Calculated properties

r²SCAN gives a C-site vacancy close to the SiO<sub>2</sub>/4H-SiC interface, model 3 with SiO<sub>2</sub> on both polar faces (3.2 Å into the 4H-SiC from interface 2, the C face, (000-1), of 4H-SiC against SiO2, at a site bonded to 4 Si) (remark: one site in one model; includes a wider rearrangement of the stack; involves a charge that breaks a bond of the interface's own; the same calculation in HSE06 missed its lab check) a +2/0 trap level above the valence band edge of 4H-SiC of 0.89 eV.
TASK predicts that C at an interstitial site near the interface between (0001)-oriented 4H-SiC and its Al<sub>2</sub>O<sub>3</sub> overlayer (3.1 Å into the amorphous Al2O3 from interface 1, the Si face, (0001), of 4H-SiC against Al2O3, bonded to 1 Al + 2 O at charge +2, bonded to 4 Al at charge -4) (remark: one site in one model; its depth differs with its charge; the same calculation in HSE06 missed its lab check) has a +2/0 trap level above the valence band edge of 4H-SiC of 0.57 eV.